Calculated properties

| Formula | Theory | Ta-F internuclear distance to the outgoing ligand in the undissociated reactant [Å] | Total Wiberg-Mayer bond index to the leaving ligand | k_rel (relaxed force constant) of the bond undergoing dissociation [N/m] | Bader fragment charge of the leaving ligand before dissociation [e] | Vertical bond dissociation energy, electronic energy only [kJ mol⁻¹] |
|---|---|---|---|---|---|---|
| gas-phase reaction Ta(CF3)F4 → Ta(CF3)F3 + F | PBE0-D3(BJ) | 1.862 | 0.83 | 469 | -0.66 | 632 |
| the gas-phase reaction TaF3(OH)2 → TaF2(OH)2 + F | PBE0-D3(BJ) | 1.885 | 0.77 | 412 | -0.69 | 698 |